According to r2SCAN, CoAl3 in P6_3/mmc, no. 194 (uniaxially strained by +1.5% along [0001]) has a density of states within about 0.2 eV of the Fermi level of 0.184 states/eV per atom, an energy relative to the unstrained cell of 2.772 meV/atom and a uniaxial stress, positive in tension of 4.217 GPa.
At the HSE06 level, Sc3N in R-3c, no. 167 (biaxially strained by -1.5% in the (10-10) plane) shows a density of states within about 0.2 eV of the Fermi level of 0.592 states/eV per atom.
At the r2SCAN+D3(BJ) level, Hf3SSeTe4 in P3m1, no. 156 (pressure: 4 GPa) shows a density of states within about 0.2 eV of the Fermi level of 0.192 states/eV per atom.
According to rev-vdW-DF2, Lu3ScGe4 in Cm, no. 8 (biaxially strained by +2% in the (010) plane) has a density of states within about 0.2 eV of the Fermi level of 0.455 states/eV per atom.
At the HSE06 level, WRhCoCu in F-43m, no. 216 shows a density of states within about 0.2 eV of the Fermi level of 0.484 states/eV per atom, a spin polarisation near the Fermi level of 74.71 % and a largest spin moment on one atom of 1.697 μB.
At the revTPSS level, LiMoPO in Pmma, no. 51 (biaxially strained by -1.2% in the (100) plane) shows a density of states within about 0.2 eV of the Fermi level of 0.614 states/eV per atom.
According to PBEsol, LaNiO2 in P4/mmm, no. 123 (pressure: 15 GPa) has a density of states within about 0.2 eV of the Fermi level of 0.307 states/eV per atom, a mean Fermi velocity of 5.089 10⁵ m/s and a largest spin moment on one atom of 0.080 μB.
According to HISS, NiRh7Pd2 in C2 (+1.6% biaxial strain in the (001) plane) has a density of states within about 0.2 eV of the Fermi level of 0.391 states/eV per atom, a spin polarisation near the Fermi level of -64.03 % and a largest spin moment on one atom of 1.603 μB.
According to r2SCAN, L21 MnCo2Sn (uniaxially strained by +1% along [110]) has a density of states within about 0.2 eV of the Fermi level of 0.447 states/eV per atom, a mean Fermi velocity of 4.763 10⁵ m/s, a spin polarisation near the Fermi level of 14.45 %, a largest spin moment on one atom of 3.475 μB, an orbital moment of the most magnetic element of 0.019 μB and an energy relative to the unstrained cell of 0.978 meV/atom. When unstrained MnCo2Sn (L2_1, Fm-3m) is measured, the ordered moment is 3.6 μB (for Mn).
According to WC, Mg2Cu in P-3m1, no. 164 (with the lattice vectors of Al2Cu) has a density of states within about 0.2 eV of the Fermi level of 0.322 states/eV per atom.
According to r2SCAN+D3(BJ)-ATM+SOC, Ba3SiAlSn2 in Imm2, no. 44 (with the lattice vectors of Ba3GaAlSn2) has a density of states within about 0.2 eV of the Fermi level of 0.481 states/eV per atom.
At the optPBE-vdW level, PtPdHgIn in Pmmm, no. 47 shows a density of states within about 0.2 eV of the Fermi level of 0.469 states/eV per atom and a mean Fermi velocity of 6.470 10⁵ m/s.
At the r2SCAN level, BaAu2Al2 in P4/nmm (at 2 GPa) shows a density of states within about 0.2 eV of the Fermi level of 0.563 states/eV per atom.
At the r2SCAN level, Sc3NiZn2 in P-3m1, no. 164 (with the lattice vectors of Sc3PtZn2) shows a density of states within about 0.2 eV of the Fermi level of 0.665 states/eV per atom.
At the OFR2 level, NbO (niobium(II) oxide) in P4/nmm, no. 129 (with the lattice vectors of VO) shows a density of states within about 0.2 eV of the Fermi level of 0.353 states/eV per atom and a mean Fermi velocity of 6.880 10⁵ m/s.
At the OFR2 level, Y3Co2Sn3 in C2/m, no. 12 (biaxially strained by -2.25% in the (001) plane) shows a density of states within about 0.2 eV of the Fermi level of 0.655 states/eV per atom.
At the HSE06 level, Sn2GePb in P-6m2 (+0.8% biaxial strain in the (10-10) plane) shows a density of states within about 0.2 eV of the Fermi level of 0.087 states/eV per atom.
According to LDA, NbIr2 in P6/mmm, no. 191 has a density of states within about 0.2 eV of the Fermi level of 1.058 states/eV per atom and a mean Fermi velocity of 4.885 10⁵ m/s.
At the r2SCAN level, Ti3Pt4 in I4/mmm, no. 139 (with the lattice vectors of Ti3Cu4) shows a density of states within about 0.2 eV of the Fermi level of 0.723 states/eV per atom.
At the LDA level, Ba2Au3In4Ga in P-4m2, no. 115 (biaxially strained by -1.5% in the (100) plane) shows a density of states within about 0.2 eV of the Fermi level of 0.531 states/eV per atom.
According to LDA, GaBSb2 in R3m, no. 160 (with the lattice vectors of InBSb2) has a density of states within about 0.2 eV of the Fermi level of 0.085 states/eV per atom.
According to BEEF-vdW, ZnP2 (zinc diphosphide) in R3m, no. 160 (biaxially strained by +0.5% in the (11-20) plane) has a density of states within about 0.2 eV of the Fermi level of 0.354 states/eV per atom and a mean Fermi velocity of 8.686 10⁵ m/s.
At the MS-B86bl level, Ta4Fe5Ge in P4/mmm, no. 123 (with the lattice vectors of V4Fe5Ge) shows a density of states within about 0.2 eV of the Fermi level of 0.607 states/eV per atom, a spin polarisation near the Fermi level of 60.86 % and a largest spin moment on one atom of 1.178 μB.
According to rVV10, Ni7Ge in P-6m2, no. 187 (biaxially strained by +2.4% in the (0001) plane) has a density of states within about 0.2 eV of the Fermi level of 1.649 states/eV per atom, a spin polarisation near the Fermi level of -67.20 %, a largest spin moment on one atom of 0.661 μB, an energy relative to the unstrained cell of 12.50 meV/atom and a mean in-plane stress, positive in tension of 6.834 GPa.